rev-vdW-DF2 run on adsorbed Cu(C2H4) on the Al/Cu-terminated (001) facet of the η2 phase of CuAl (lattice parameters a > c > b) finished: nearest-neighbour Cu_ads–Al_surf distance = 2.39 angstrom, shortest adsorbate-surface Cu-Cu bond length = 2.48 angstrom, nearest-neighbour C_ads–Al_surf distance = 2.18 angstrom, maximum Cu–C bond distance in the adsorbate = 2.19 angstrom, length of the C–H bond in the adsorbed state = 1.10 angstrom, C–C bond length in the adsorbate = 1.53 angstrom
rev-vdW-DF2 run on Cu(P(CH3)3) adsorbed on Al/Cu-terminated θ-CuAl2(101) finished: nearest-neighbour Cu_ads–Al_surf distance = 2.43 angstrom, shortest adsorbate-surface Cu-Cu bond length = 2.60 angstrom, length of the Cu–P bond in the adsorbed state = 2.25 angstrom, length of the C–P bond in the adsorbed state = 1.83 angstrom